According to r2SCAN+rVV10, a Zr atom (in C7H11NZr; bonded to N and 5 C, and to 3 O of the surface) of the adsorbed product of the step O-H* + O-Zr(C5H5)(NMe2)2* → (O)2Zr(C5H5)(NMe2)* + HNMe2 (earlier: ZrCp(NMe2)3 binds at O-H and loses NMe2 as HNMe2) on hydroxylated α-Al2O3(0001), with 15.3 bridging OH per nm² (coverage 0.73 per nm²) (remark: the product may have lower forms) has a Zr–N bond length of 2.17 Å, a smallest bond length d(Zr–C) of 2.66 Å, a largest bond length d(Zr–C) of 2.76 Å, a min. Zr-O bond length (to surface) of 1.95 Å, a maximum Zr–O bond distance to the substrate of 2.36 Å and a height relative to the topmost heavy atom of the surface before adsorption of 1.3 Å.